DFT results

RPBE on rescaled rev-vdW-DF2 geometries predicts that the Nb_Si defect in the topmost plane of the Si-terminated (011) surface of IrSi (axes b < a < c) (remark: the same calculation in rev-vdW-DF2 missed its lab check on pure metals; reference state: a whole plane shifted sideways, so it may depend on the slab's size) has an impurity segregation energy, E(this site) − E(same site type 4.5 Å deep) of 0.22 eV.